First-principles data

crystal & case & functional & remark & result \\
\hline
Hf$_{0.5}$Zr$_{0.5}$O$_{2}$ (polar orthorhombic Pca2₁) doped with Y on 12.5% of the cation sublattice and charge-balanced by vacancies on 3.12% of O sites & single-domain (111) epitaxial film at +2% in-plane biaxial strain, single Hf$_{14}$Zr$_{14}$Y$_{4}$O$_{62}$ SQS, 1 ∥ long axis, 3 ∥ polarization defined relative to the fluorite phase & r2SCAN & not checked against measurements; the polar phase is strongly distorted & piezoelectric tensor component e$_{33}$ -0.46 C/m2; piezoelectric tensor component e$_{31}$ -1.82 C/m2; piezoelectric tensor component e$_{32}$ -1.83 C/m2; piezoelectric tensor component e$_{15}$ -0.11 C/m2; piezoelectric tensor component e$_{24}$ 1.05 C/m2 \\
beta-trisilicon tetranitride & K in an interstitial position, at the chemical-potential limit giving the lowest formation energy, Δμ(K) = -0.12 eV (elemental reference) & r2SCAN with HSE06 band edges & a lower state may be missing; not checked against measurements & defect formation energy of the +1 charge state for E$_{F}$ at the valence band edge -1.33 eV; formation energy ΔE$_{f}$ with the Fermi level at the center of the bandgap 1.56 eV \\